First-principles data

Ni(cyclo[CCHCHCHCH]) adsorbed on Si-terminated NiSi2(111) precovered with 15.6 Ni per nm² (supercell area of 1.15 nm²) was studied in rev-vdW-DF2 (remark: this method missed its lab check on clean surfaces), where its formation energy, ΔE_form, using solid Ni, CH4 gas and H2 gas as references equals 5.45 eV.